Calculated properties

According to r2SCAN+rVV10, the ligand transfer F* + HI → I* + HF, which hands I to a top La atom (originally bonded to 9 F) on LaF3(0001) (1.33 nm² cell) (remark: not checked against measurements) has an E(most strongly bound state found) − E(separated reactants) of -0.82 eV.
According to PBEsol + harmonic transition-state theory on rescaled r2SCAN geometries and vibrations, phosphorus diffusing interstitially in RuO₂ (ruthenium dioxide) (P4₂/mnm) (direction of minimum diffusion coefficient: [001]) (remark: not checked against measurements; run without spin, though r2SCAN would give the crystal moments; one saddle of the network is mostly a move of host atoms, with an assumed prefactor; a lower path may have been missed; most of the impurity would be trapped at vacancies, so a measured diffusivity would be lower) has a log10 of the diffusion coefficient in m²/s at 100 °C of -31.5, a log10 of the diffusion coefficient in m²/s at 400 °C of -20.5, a log10 of the diffusion coefficient in m²/s at 800 °C of -15.6, a diffusion E_a (local Arrhenius slope, 400 °C) of 1.77 eV and a log10 of the diffusion pre-exponential factor D_0 (m²/s) at 400 °C of -7.3.
At the PBEsol at r2SCAN's lattice level, a carbon atom occupying an oxygen lattice site paired with a hafnium atom occupying a zirconium lattice site in monoclinic zirconia (charge state +4, 3-fold coordinated O site, C1 symmetry) (remark: the structure may be metastable in r2SCAN) shows an interatomic distance d_C–O from the defect C, averaged over 2 adjacent O atoms of 1.316 Å.
According to r2SCAN meta-GGA, BeSe (beryllium selenide) (F4̄3m) (under [110] uniaxial tensile stress) has a separation of the beryllium–selenium neighbours most extended by the load at 27.5% applied tensile strain of 2.571 Å and a separation of the beryllium–selenium neighbours most extended by the load at 30% applied tensile strain of 2.607 Å.
At the PBEsol on HSE06 geometries level, a fluorine atom occupying an oxygen lattice site paired with a strontium atom occupying a hafnium lattice site in ordered Hf₀.₅Zr₀.₅O₂ (Pc) (polar orthorhombic phase, Hf and Zr in alternate (001) planes, charge 0, spin 1/2, on the O site with 2 Hf and 1 Zr at a mean 2.11 Å, about C1 symmetry, nucleus: Zr with 7 O at 2.06 to 2.21 Å, 3.18 Å from the atom with the most spin) (remark: this charge is never the stable one; the defect's images may have set the spin's place; the isotropic part is numerically unsure by about 3 MHz; the isotropic part lacks core polarization) shows a ⁹¹Zr Fermi contact term A_iso of 4.99 MHz.
At the r2SCAN+rVV10 level, the reaction Si-O + HF → Si-F + H-O of one molecule with one Si-O bond in a-Y₂Si₂O₇ (at one 1.64 Å bond picked for a low transition state, with the attacked Si bonded to 4 O, and the leaving O to 1 Si and 2 Y at angles of 106° and 147° to the bond, before the molecule comes) (remark: a learned potential made the glass) shows a net Bader charge of the silicon atom under attack of 3.23 e and an AIM charge on the departing oxygen atom of -1.55 e.
According to r2SCAN-D4/SMD//B3LYP-D4 with no outer waters, the aqueous conversion of [TaO(HPO4)(OH)3(H2O)]²⁻ (distorted octahedral, singlet, ligand bound by 1 phosphoryl O, protonated at phosphoryl O) to [TaO(PO4)(OH)2(H2O)]²⁻ (octahedral, singlet, ligand bound by 2 phosphoryl O) (balanced by liquid water; ligand, in any protonation state: phosphate) (remark: not checked against measurements) has a ΔG° at 25 °C of 9.0 kJ/mol.
At the vdW-DF2 level, PH3 adsorbed on bare Re(0001) (coverage 0.95 per nm², intact) (remark: the same calculation in r2SCAN+rVV10 missed its lab check; at best metastable, as a reacted form is lower in r2SCAN+rVV10) shows a ΔE_ads (negative means binding) of -0.99 eV.
At the r2SCAN meta-GGA level, a Zn atom (bonded to 4 O and 1 H; to 5 O without the defect; 2.21 Å from the defect) at an O vacancy holding two H (charge +2; as one H on metal and a hydroxyl; the missing O was bonded to 2 In and 2 Zn; nearest metals Zn at 2.2 Å, In at 2.2 Å, Zn at 2.3 Å, In at 2.6 Å and In at 2.9 Å) in amorphous In-Zn oxide (In:Zn = 2:1) (remark: not checked against measurements; a learned potential made the glass; includes a lasting rearrangement of the glass; without the cell's charged background, about 0.2 eV higher per unit of positive charge; with the core hole its sign may differ) shows a Zn 1s BE shift (initial state only) vs. mean Zn BE of the defect-free film of 0.15 eV and an initial-state Zn 1s core-level binding energy shift relative to the same atom in the defect-free structure of 0.34 eV.
At the DD-PBE0 on HSE06 geometries level, a silver atom occupying a silicon lattice site in 4H-silicon carbide (4H polytype, charge +1, spin 1, on the hexagonal site of Si, about C1 symmetry, nucleus: Si with 4 C at 1.85 to 1.89 Å, 1.85 Å from the atom with the most spin) (remark: the isotropic part lacks core polarization) shows an isotropic part of the ²⁹Si hyperfine tensor of 10.0 MHz and an anisotropic ²⁹Si hyperfine constant b (A∥ = a + 2b) of -0.31 MHz.
According to HISS, F at an interstitial site in amorphous In-Ga-Zn oxide (In:Ga:Zn = 1:1:4 at. ratio) (at a site where it rests at charge -1 as a fluoride ion, with F bonded to Zn at 2.10 Å, Zn at 2.19 Å, Zn at 2.24 Å, In at 2.49 Å, Fermi level at the conduction band minimum, against ½F2) (remark: a learned potential made the glass; not checked against measurements; one site in one model; may include the glass's own relaxation; includes a lasting rearrangement of the glass) has a formation energy of the defect in the -1 charge state of -4.04 eV.
At the r2SCAN-D4/SMD//B3LYP-D4 level, the aqueous cleavage of the Si-H bond of Si-H on the dimer of a nine-atom cage cut from Si(100) and capped with H (a cluster model of silicon) by HF2⁻ with NH4⁺ (with 3 extra water molecules treated explicitly, 1 mol L⁻¹ preassembled etchant, via an associative pathway) (remark: this method missed its lab check) shows a largest free energy barrier at 25 °C measured from the reactants or any preceding minimum of 104.9 kJ/mol and a decadic logarithm of the Eyring–Polanyi rate per bond in s⁻¹ at 25 °C with the pre-formed etchant complex at 1 mol dm⁻³ of -5.6.
At the RPBE level, a Ni monomer on bare ZrN(100) (remark: the same calculation in r2SCAN+rVV10 missed its lab check on metal adatoms; the program warned about an electronic state) shows an E_ad, free-atom reference (negative for exothermic adsorption) of -2.761 eV.
At the LAK on r2SCAN geometries level, an In atom (bonded to 4 O; 3.39 Å from the defect) at an O vacancy holding two H (charge +2; as one H on metal and a hydroxyl; the missing O was bonded to 4 In; nearest metals In at 2.1 Å, In at 2.1 Å, In at 2.4 Å, In at 2.6 Å and In at 3.5 Å) in amorphous In2O3 (remark: such values missed their lab check, which had only other elements; a learned potential made the glass; the sign means little, as η is near 1) shows a ¹¹⁵In quadrupolar coupling constant C_Q of 277 MHz.
At the transition-state theory on r2SCAN+rVV10 level, a single W adatom on one layer of pseudomorphic Rh on Cu(111) (remark: not checked against measurements; the program warned about an electronic state; the slab's magnetism may be an artefact; the added element's arrangement is assumed; the prefactor is assumed, and may be tenfold off) shows a surface exchange rate per path for the adatom at 25 °C of 500 s⁻¹, a surface exchange rate per path for the adatom at 100 °C of 67000 s⁻¹, a surface exchange rate per path for the adatom at 250 °C of 1.9e+07 s⁻¹ and a surface exchange rate per path for the adatom at 400 °C of 4.8e+08 s⁻¹.
According to optB88-vdW//rev-vdW-DF2, CF* → C* + F* on Pt(111) (remark: not checked against measurements) has a ΔE_rxn (species adsorbed separately) of 1.11 eV.